First-principles data

| Compound | Space group | System | Method | Remark | Result |
|---|---|---|---|---|---|
| C dangling bond (backed by three Si, a C adatom over a second-layer C) near the interface of nitrided SiO2 on the polar faces of 4H-SiC | - | 0.4 Å into the amorphous SiO2 from interface 1, the Si face, (0001), of 4H-SiC against nitrided SiO2 | r²SCAN | one site in one model; the same calculation in HSE06 missed its lab check | U_eff (q = 0) 0.72 eV |
| InPdCa | Pnma | r2SCAN structure, axes b < a < c | r²SCAN+SOC | - | resistivity–mean free path product for transport along a, constant-λ approximation 19.7 ×10⁻¹⁶ Ω m²; (ρ₀λ)_b, constant mean free path 11.5 ×10⁻¹⁶ Ω m²; c-axis ρ₀λ figure of merit in the constant-mean-free-path approximation 25.0 ×10⁻¹⁶ Ω m²; resistivity times electron mean free path (same λ for all states, from the directional mean of the conductivity) 16.9 ×10⁻¹⁶ Ω m² |
| dissociative electron attachment to gas-phase TaH$_{2}$F$_{3}$ yielding H⁻ and TaHF$_{3}$ | - | - | r²SCAN-D4//ωB97X-D3(BJ) | not checked against measurements | thermochemical threshold at 0 K 2.15 eV |
| Ni$_{13}$Lu$_{4}$C$_{4}$ | Cmmm | r2SCAN structure, axes c < a < b | r²SCAN + Boltzmann transport with a constant mean free path | not checked against measurements | Δρ$_{⊥}$/ρ$_{0}$ (orbital, averaged over three axes, Bλ = 100 T·nm) 4.0 %; Δρ$_{⊥}$/ρ$_{0}$ (orbital, averaged over three axes, Bλ = 1000 T·nm) 72 %; longitudinal orbital magnetoresistance Δρ/ρ at Bℓ = 100 T nm, averaged over three axes 1.5 %; longitudinal orbital magnetoresistance Δρ/ρ at Bℓ = 1000 T nm, averaged over three axes 22 % |
| reaction Co(CH3CH(CH2)NC(CH3)NCH(CH3)CH3)(iPr-amd)* → Co(iPr-amd)* + CH3CH(CH2)NC(CH3)NCH(CH3)CH3* on Al/Co-terminated CoAl(110) | - | iPr-amd: N,N'-diisopropylacetamidinate | rev-vdW-DF2 | this method missed its lab check; the program warned about an electronic state | forward activation barrier from the adsorbed reactant 0.93 eV |
| deposition of TaSi$_{2}$(s) from TaCl$_{5}$(g) and 13/2 SiHCl$_{3}$(g), releasing 9/2 SiCl$_{4}$(g) and 13/2 HCl(g) | - | - | optB88-vdW//rev-vdW-DF2 | this method missed its lab check, putting depositions too far uphill | ΔE$_{el}$ for the reaction 4.49 eV; free energy change of the reaction at 200 °C, 1 bar of each gas 2.70 eV; free energy change of the reaction at 300 °C, 1 bar of each gas 2.35 eV; free energy change of the reaction at 400 °C, 1 bar of each gas 2.00 eV |
| S replacing Al at the coincidence interface of RhAl(110) with O-terminated α-quartz SiO$_{2}$(0001) | - | substituting for Al 0.5 Å from the interface plane, one solute atom per 1.25 nm², matched at 10:6 surface cells, rotated by 0°, SiO2 strained by 0.9% and -1.1% | r²SCAN | not checked against measurements; an idealized interface, with no sites tried inside the SiO2; the partner has distorted; a lower structure may exist | segregation energy relative to a substitutional site in bulk RhAl (negative = favorable segregation) -1.52 eV |
| Ge_S in a puckered GeS single layer without substrate | - | - | r²SCAN+rVV10 | an unsure charge correction; such values missed their lab check | transition level ε(+2/+1) measured from the VBM -0.90 eV; transition level ε(+2/+1) measured down from the CBM 2.88 eV; vacuum-aligned ε(+2/+1) -6.23 eV; transition level ε(-1/-2) measured from the VBM 2.35 eV; transition level ε(-1/-2) measured down from the CBM -0.37 eV; vacuum-aligned ε(-1/-2) -2.98 eV |
| amorphous silicon oxycarbide with 9% C and no H (modelled as Si42C10O64) | - | reaction Si-C + NH3 → Si-NH2 + H-C of one molecule with one Si-C bond, at one 1.94 Å bond picked for a low transition state, with the attacked Si bonded to 3 O and 1 C, and the leaving C to 4 Si at angles of 106°, 110° and 114° to the bond | transition-state theory on r²SCAN+rVV10 | not checked against measurements; the glass is a bond-switching model; may be several orders of magnitude too high; no tunnelling or back reaction | log₁₀ of the elementary-step rate constant in s⁻¹ once the molecule has reached the bond, at 25 °C -2.6; lg r at 25 °C (reaction frequency r per bond in s⁻¹, gas uptake equilibrated at 1 bar) -2.6 |
| oxygen vacancy near the a-Al$_{2}$O$_{3}$/a-SiO$_{2}$ interface | - | 1.2 Å into the amorphous Al2O3 from interface 1, at a site bonded to 3 Al | HSE06 | one site in one model | net spin polarization N↑ − N↓ in charge state 0 0.00 Bohr magnetons; nearest Al–Al spacing across the vacancy for q = 0 2.87 Å |
| tetragonal (P42/nmc) ZrO2 with Ce on 6.25% of the cation sites, with the dopants filling adjacent cation planes in turn, normal to the polar phase's c axis | - | stress-free, Zr30Ce2O64 cell | r²SCAN+rVV10 | not checked against measurements | direction-averaged optical permittivity 5.23 |
| tBuNH2 adsorbed on bare NiAl(110) | - | coverage 1.08 per nm², intact | vdW-DF2 | - | shortest N_ads–Al_surf bond distance 2.18 Å |